Computed values

antiparallel bilayer of CdI2-type ZnCl2 on GaS midway between AbbA BaC and AbbA CbA stacking, sites lettered from the bottom, anions in capitals, strained to a common lattice
functional: DFT-LDA
remark: not checked against measurements
energy relative to AbbA BaC stacking: 10.82 meV per unit cell
interlayer spacing between the facing atomic planes: 3.136 Å
electrostatic potential step (vacuum above minus below): 85.1 mV